Computed values

compound & space group & case & theory & calculated minimum vertical band gap [eV] \\
\hline
Pb5SSe2Te2(010) & R3m, no. 160 & 8.8 Å thick film & HSE03 & 1.467 \\